DFT results

pristine CoSi2(111) terminated by a complete Si–Co–Si triple layer, surface Co atom (bonded to 7 Si, and to Hf of the adsorbate; 0.6 Å below the adsorbate-free surface's top heavy atom; one of 3 alike) beside reacted HfI4 (split into HfI3 (on Co and Si) and I (on Co and Si)), adsorption density 0.91 nm⁻² / r2SCAN on r2SCAN+rVV10 geometries (remark: other products may be lower) / Bader charge of Co (ground state): -1.06 e / Bader charge of Co (with the core hole, counting its charge): -0.78 e / range of the initial-state Co 2p3/2 shifts over the like atoms (highest less lowest): 0.12 eV
iridium oxide in P42/mnm, Co interstitial migration / r2SCAN / Bader charge of Co (at the transition state): 1.18 e / magnetic moment of Co (at the transition state): 2.26 μB / relaxation volume (at the transition state): 9.8 Å³ / shortest Co-O distance (at the transition state): 1.89 Å / shortest Co-Ir distance (at the transition state): 2.39 Å
AlIr in Pm-3m, Co atom occupying an Al lattice site (Co_Al) / r2SCAN / Bader charge of Co: 0.53 e / magnetic moment of Co: 2.04 μB / relaxation volume: -1.2 Å³ / shortest Co-Ir distance: 2.62 Å / shortest Co-Al distance: 2.96 Å